orthorhombic TbTeBr in Pmmn by rev-vdW-DF2 (remark: 4f moments left out) -> net magnetization 0.00 μB/atom